Simulation summary

| formula | symmetry | system | theory | remark | result |
|---|---|---|---|---|---|
| Ta4BTe8 | Pbam | interstitial N | r2SCAN+rVV10 | - | binding energy of one added N atom -0.11 eV; volume that one added N atom takes up 7.6 Å³; change of the cell's net moment with one N atom added 0.00 μB |
| tantalum aluminum nitride Ta3Al2N | P4132, no. 213 | native N interstitial | r2SCAN | - | binding energy of one added N atom -0.60 eV; volume that one added N atom takes up 9.9 Å³; change of the cell's net moment with one N atom added 0.00 μB |
| ordered W0.25Mo0.75 | Fm-3m, no. 225 | N interstitial | r2SCAN | sensitive to the k-mesh | binding energy of one added N atom -0.65 eV |
| SrAl5 intermetallic | P6/mmm, no. 191 | N interstitial | r2SCAN | in a cell of 12 atoms | binding energy of one added N atom 1.51 eV; volume that one added N atom takes up 0.9 Å³ |
| ordered TiGe0.5Si1.5 | C2221, no. 20 | N interstitial | r2SCAN | - | binding energy of one added N atom -0.33 eV; volume that one added N atom takes up 8.4 Å³; change of the cell's net moment with one N atom added 0.00 μB |
| niobium nickel arsenide NbNi4As2 | P42/mnm, no. 136 | N interstitial | r2SCAN | - | binding energy of one added N atom -0.96 eV; volume that one added N atom takes up 10.1 Å³; change of the cell's net moment with one N atom added 0.00 μB |
| hafnium tantalum carbide Hf2Ta2C3 | C2/m, no. 12 | N interstitial | r2SCAN | - | binding energy of one added N atom 2.34 eV; volume that one added N atom takes up -1.7 Å³; change of the cell's net moment with one N atom added 0.00 μB |
| cobalt germanide Co7Ge | Pmm2, no. 25 | N interstitial | r2SCAN | - | binding energy of one added N atom -0.78 eV; volume that one added N atom takes up 6.0 Å³; change of the cell's net moment with one N atom added -1.32 μB |